Within RPBE + harmonic transition-state theory on rescaled r2SCAN geometries and vibrations, interstitial H (H$_{\mathrm{i}}$) diffusion in Mo$_2$C in Pbcn (no tunneling, in the fastest direction, along [001]) (remark: not checked against measurements) is found to have a log10 of the diffusivity in m²/s (100 °C) of -14.4, a log10 of the diffusivity in m²/s (400 °C) of -10.7, a log10 of the diffusivity in m²/s (800 °C) of -9.1, an activation energy of diffusion (Arrhenius slope at 400 °C) of 0.59 eV and a log10 of the diffusion prefactor D0 in m²/s (400 °C) of -6.3.